{"compound": "cubic ordered Mg0.75Hg0.25Te", "space_group": "P-43m", "system": "(331) facet", "method": "DFT (r2SCAN)", "surface formation energy [J m⁻²]": 0.40}
{"compound": "cubic CSc3Zn", "space_group": "Pm-3m", "system": "(310) facet", "method": "DFT (r2SCAN)", "surface formation energy [J m⁻²]": 1.59}
{"compound": "orthorhombic Au4Ba3Sn4", "space_group": "Immm", "system": "(114) facet", "method": "DFT-PBEsol", "surface formation energy [J m⁻²]": 0.60}
{"compound": "hexagonal aluminium carbide", "space_group": "P6_3mc", "system": "(20-21) facet", "method": "DFT (r2SCAN)", "remark": "may be polar", "surface formation energy [J m⁻²]": 1.93}
{"compound": "SrCaCoN2", "space_group": "C2/m", "system": "(31-2) surface", "method": "DFT (r2SCAN)", "surface formation energy [J m⁻²]": 0.83}
{"compound": "rhombohedral Ca3In4La", "space_group": "R-3m", "system": "(0001) facet", "method": "r²SCAN+rVV10", "surface formation energy [J m⁻²]": 0.95}
{"compound": "Sr4Mn3O10", "space_group": "Cmce", "system": "(111) surface", "method": "r²SCAN+U", "surface formation energy [J m⁻²]": 1.07}
{"compound": "pseudobrookite Ga2O5Ti", "system": "(011) facet", "method": "DFT (r2SCAN)", "remark": "may be polar", "surface formation energy [J m⁻²]": 1.44}